Simulation summary

Within CCSD(T)//ωB97X-D3(BJ), gaseous SO2H2 (name: dihydridodioxosulfur) is found to have a vertical ionization energy of 12.22 eV.
Within DFT-r2SCAN, a free-standing 1.17 nm thick (11-20) film of TaN [P-6m2] (8 atomic layers) (remark: magnetic here, unlike the bulk, perhaps spuriously; functionals differ widely on its moments; another spin state competes) is found to have a largest local magnetic moment on any atom of 0.46 Bohr magnetons, a lowest signed atom-resolved magnetic moment (positive along the largest moment) of 0.00 Bohr magnetons and a net total of the atom-resolved magnetic moments (16-atom cell) of 1.12 Bohr magnetons.
Within rev-vdW-DF2, the CH3C(CH)N* fragmentation step giving CH3CN* + CH* on an Mo(110) slab is found to have a transition-state C–C bond length for the bond being broken of 1.95 angstrom, a magnitude of the imaginary frequency at the transition state in the rigid-slab approximation of 365 cm⁻¹, a Bader charge on the adsorbate in the transition state (net) of -1.84 e and a ZPE correction to E_a,fwd of -0.10 eV.
RP Sr2ZrO4 (film orientation: (001), biaxial strain: +2%, SG: P42/ncm) was studied in r²SCAN+rVV10 (remark: not checked against measurements), where its O character of the VBM equals 0.94, its Sr character of the VBM equals 0.05, its relative contribution of Zr orbitals to the CB edge equals 0.82 and its relative contribution of Sr orbitals to the CB edge equals 0.15.
Within RPBE//rev-vdW-DF2, the surface step HCO(ads) → CO(ads) + H(ads) on CsCl-structured RuSi(110) with mixed Ru/Si termination (remark: the saddle is mainly another motion than the bond's breaking) is found to have an E_a from the adsorbed reactant of 0.24 eV.
Within r²SCAN+rVV10 with HSE06 band edges, interstitial Pt in 2H-WSe2 [P63/mmc] (in the growth that favours it most, with chemical potentials relative to the elements of -0.19 eV for Pt) (remark: a lower state may be missing; the defect may not keep this charge in a larger cell; not checked against measurements) is found to have an energy of formation for net charge +2 with the electron chemical potential at the VBM of 2.82 eV and an energy of formation for net charge +1 with the electron chemical potential at the VBM of 2.58 eV.
Within ωB97M-V/SMD//B3LYP-D4, the second transition state in the aqueous cleavage of the Si-O bond of Si(CH3)(OH)2-OSiH3 (a cluster model of a low-k organosilicate) by HF with HCl (3 further explicit waters, etchant at 1 mol/L, its parts already together, associative path; at this point: H transfer) is found to have a Wiberg bond order between the central Si and the leaving O of 0.43, a central Si atomic charge (IAO) of 1.84 e and an IAO charge on the leaving O of -0.94 e.
Within r²SCAN+rVV10//rev-vdW-DF2, an adlayer of NO on the Si-terminated (111) surface of CoSi2 (supercell area of 1.12 nm²) (remark: not checked against measurements) is found to have an average chemisorption or physisorption energy per adsorbate at 0.9 per nm², negative if bound of -1.70 eV.
A Zn atom (bonded to 4 O; to 5 O without the defect; 2.81 Å from the defect) at interstitial H (charge -1; as H on metal; nearest metals In at 1.9 Å, In at 2.0 Å, Zn at 2.8 Å, In at 2.9 Å and Ga at 3.2 Å) in non-crystalline In–Ga–Zn oxide with [In]:[Ga]:[Zn] = 1:4:1 was studied in LAK on r²SCAN geometries (remark: such values missed their lab check; a learned potential made the glass; usually not the lowest form at this charge), where its QCC C_Q for Zn-67 equals 24.1 MHz.
Within PBE0-D3(BJ)//ωB97X-D3(BJ), the gas-phase dissociative electron attachment e⁻ + HtBu-amd → (CH3)2CNHC(CH3)NC(CH3)3 + CH3⁻ (parent molecule: N,N'-di-tert-butylacetamidine) (remark: not checked against measurements) is found to have a thermochemical threshold E_th(0 K) of 3.40 eV.
Cr on Al's site in GaAl7N8 [Cm] (an ordered alloy, on the 4b site with 4 N neighbours at a mean 1.89 Å) was studied in DFT-HSE06 (remark: this method missed its lab check on levels), where its zero-phonon line energy E_ZPL for capture of an electron by the defect with charge +1 equals 2.83 eV, its reorganization energy for electron capture by the q = +1 defect equals 0.88 eV, its average phonon energy for electron capture in charge state +1 equals 93 meV, its HR factor S, lower limit (e⁻ capture, charge state +1) equals 9.5, its classical barrier for nonradiative electron capture in the +1 charge state equals 1.09 eV and its E_em (radiative e⁻ capture, initial charge +1) equals 1.96 eV.
Within DFT-HSE06, Ti on Hf's site near the interface of amorphous HfO2 on amorphous SiO2 (0.4 Å into the amorphous HfO2 from interface 2, at a site bonded to 7 O) (remark: one site in one model; not converged with the cell's size; this method missed its lab check; includes rebonding) is found to have a vertical transition level relative to the a-HfO2 valence band maximum, q = 0 → -1 of 4.81 eV, an ionic relaxation energy in charge state -1 after a vertical transition from charge state 0 of 1.61 eV, a vertical transition level relative to the a-HfO2 valence band maximum, q = -1 → 0 of 1.59 eV, an ionic relaxation energy in charge state 0 after a vertical transition from charge state -1 of 1.61 eV and a configuration coordinate displacement ΔQ for the 0/-1 transition of 17.5 amu^½ Å.
The band of the bend of SiH bonded to three Si (4 modes per cell) at the reacting site after the step SbH3(g) → SbH2* + H* (at two bonded surface atoms (bare Si and bare Si)) on otherwise hydrogen-terminated Si(110) surface (1.3 nm² surface cell) was studied in rev-vdW-DF2 (remark: not checked against measurements; the product may have lower forms), where its surface-normal component of the infrared intensity per cell equals 1.9 km/mol.
Within RPBE//rev-vdW-DF2, the reaction TiCl4(g) + 4 SiH2Cl2(g) → TiSi2(s) + 2 SiCl2(g) + 8 HCl(g) (remark: this method missed its lab check, putting depositions too far uphill) is found to have an electronic energy of reaction of 8.63 eV, a reaction Gibbs energy at 200 °C with all gaseous species at partial pressures of 1 bar of 5.30 eV, a reaction Gibbs energy at 300 °C with all gaseous species at partial pressures of 1 bar of 4.66 eV and a reaction Gibbs energy at 400 °C with all gaseous species at partial pressures of 1 bar of 4.01 eV.
the gas-phase ligand exchange TaBr5 + Al(C2H5)3 → Ta(C2H5)Br4 + Al(C2H5)2Br was studied in CCSD(T)//ωB97X-D3(BJ) (remark: not checked against measurements), where its enthalpy of reaction at 298 K equals -61.2 kJ mol⁻¹.
A pair made of a N atom occupying an O lattice site and a N atom occupying an O lattice site in monoclinic HfO2 (S = 1/2 center of charge +3 and roughly C1 symmetry, on one O site coordinated by 3 Hf at 2.08 Å on average and another by 3 Hf at 2.08 Å on average) was studied in PBEsol on HSE06 geometries, where its spin population summed over all Hf atoms equals 0.12 electrons, its spin population summed over all N atoms equals 0.73 electrons and its spin population summed over all O atoms equals 0.14 electrons.